Calculated properties

DFT-PBEsol run on orthorhombic Zr3PAs (space group Cmcm) finished: formation enthalpy = -1.0 eV/atom
DFT-r2SCAN run on BaIr (space group P63/mmc), neutral Ir vacancy, 32-atom cell, Ba-rich (remark: doubtful) finished: E_f = 1.3 eV
DFT (LDA) run on Ba3Au (space group R-3m), (11-20) surface, 13.8 Å film finished: surface energy γ = 0.7 J/m²
r2SCAN+D3(BJ) run on rhombohedral Rh4TiMg3 (space group R-3m), (11-20)-oriented surface, 6.5 Å film finished: density of states N(E) averaged over approximately EF ± 0.2 eV = 0.488 states/eV per atom